{"compound": "the reaction MoCl4* + H* → MoCl3* + HCl* on Mo(321) precovered with 10.8 H per nm²", "system": "1.11 nm² cell", "method": "RPBE//rev-vdW-DF2", "remark": "the layer rearranges into a higher form than its reference, and a lower one may exist; only an estimate, as no saddle converged; the clean surface's value is doubtful", "difference in gas-referenced transition-state energy between the covered and clean surfaces (covered − clean) [eV]": 0.94}
{"compound": "W(CH3)(CH) on the (110) surface of tungsten", "method": "rev-vdW-DF2", "adsorbate net charge from Bader charge analysis [e]": -1.05, "work function shift on adsorption at 1 adsorbate per 1.14 nm² [eV]": -0.68, "ω_max of the adsorbate (harmonic) [cm^-1]": 2960}
{"compound": "4H-carborundum", "system": "Mg_Si-B_C associate, quasi-cubic (k) C and Si sites, total magnetic moment 0 μ_B for q = -1 and 1 μ_B for q = -2, metastable configuration for q = -1", "method": "DFT (r2SCAN)", "remark": "such values missed their lab check", "lattice relaxation energy in charge state -1, starting from the relaxed structure of charge state -2 [eV]": 0.34, "Huang–Rhys factor in charge state -1, starting from the geometry of charge state -2": 4.8, "effective phonon energy at charge -1, -1/-2 configuration coordinate [meV]": 61, "lattice relaxation energy in charge state -2, starting from the relaxed structure of charge state -1 [eV]": 0.38, "Huang–Rhys factor in charge state -2, starting from the geometry of charge state -1": 5.1, "effective phonon energy at charge -2, -1/-2 configuration coordinate [meV]": 67}
{"compound": "adsorbate-free Ir(111)", "system": "F atom (bonded to S; F-S 1.67 Å; one of 2 alike) of intact adsorbed SF4, adsorbed at an areal density of 0.98/nm²", "method": "r2SCAN ΔSCF on r2SCAN+rVV10 geometries", "remark": "not checked against measurements; at best metastable, as a reacted form is lower", "EB(F 1s) plus adsorbate-free surface work function, minus EB of F bonded to S in gaseous SF4 (F–S 1.66 Å) [eV]": -2.48, "initial-state part of the F 1s shift (relative to F bonded to S in gaseous SF4, F-S 1.66 Å, after adding the adsorbate-free surface's work function) [eV]": 0.53, "final-state (screening) part of the F 1s shift (relative to F bonded to S in gaseous SF4, F-S 1.66 Å, after adding the adsorbate-free surface's work function) [eV]": -3.01}
{"compound": "Si(100)-(2×1):Br with one Br per dimer atom", "system": "etch step (*Si)2(*SiBr)SiBr + H2O(g) → (*Si)2(*SiBr)Si(OH) + HBr(g) (H2O replacing Br), computational cell spanning 1.18 nm² in the surface plane", "method": "HSE06-D3(BJ)//r2SCAN+rVV10 with a ωB97M-V cluster correction", "remark": "r2SCAN+rVV10 missed its lab check on barriers; a higher saddle may lie on the way; the saddle covers only a later part of the step; the saddle covers only part of the step; the saddle may be that of another motion", "transition-state energy relative to the adsorbed products [eV]": 0.69}
{"compound": "short-circuited Pt(111)/wurtzite Al0.67Sc0.33N(0001)/Pt(111) capacitor", "system": "8 cation planes thick, ordered alloy with zigzag chains of the rarer cation, fcc Pt strained to fit the film, abrupt single-domain model, polarized from bottom to top, with one N vacancy in the layer of cation plane 2 from the bottom, one per 55 Å², neutral cell, planes counted from the interface that the polarization points away from", "method": "r2SCAN+rVV10", "remark": "not checked against measurements", "average cation Bader charge in cation layer 7 [e]": 2.23, "average cation Bader charge in cation layer 8 [e]": 2.19}
{"compound": "α-quartz silicon dioxide", "space_group": "#154", "system": "Cu_i-Sn_Si associate, charge 0, spin 1/2, about C1 symmetry, nucleus: Sn with 4 O at 1.96 to 2.11 Å, part of the defect and with the most spin", "method": "DD-PBE0 on HSE06 geometries", "remark": "this charge is never the stable one", "spin-up minus spin-down electron count in the atom's Voronoi cell [electrons]": 0.479}
{"compound": "HfO2", "space_group": "Pca21", "system": "Mg on Hf's site next to Mg on Hf's site, charge -1, spin 1/2, about C1 symmetry, nucleus: Mg with 7 O at 1.95 to 2.35 Å, part of the defect, 2.06 Å from the atom with the most spin", "method": "hybrid DFT (HSE06)", "remark": "this charge is never the stable one; the electron may be partly the host's own; the isotropic part lacks core polarization", "²⁵Mg isotropic hyperfine coupling constant [MHz]": 1.00, "axial component b of the ²⁵Mg hyperfine tensor (A∥ = A_iso + 2b) [MHz]": -0.30}